| Compound | System | Theory | Remark | ¹⁷O QCC (C_Q) [MHz] |
|---|---|---|---|---|
| amorphous form of InGaZnO4 | O atom (bonded to 2 In and 1 Ga; 3.68 Å from the defect) at interstitial H (charge +1; as a hydroxyl; nearest metals Zn at 2.2 Å, In at 2.6 Å, Ga at 2.7 Å, In at 2.8 Å and Ga at 2.9 Å) | HSE06 on r²SCAN geometries | such values missed their lab check; a learned potential made the glass | 4.53 |